Computed values

When GeTe3I2 [P-3m1] is calculated with HSE06 hybrid DFT, the calculated least direct gap is 1.27 eV.

We ran HSE06 hybrid DFT on NaAl(CO3)2 [R-3] and found that its calculated least direct gap is 7.48 eV.